Simulation summary

HSE06+D3 run on weissbergite (TlSbS2) (space group P-1, No. 2) finished: magnetic moment = 0.00 μB/atom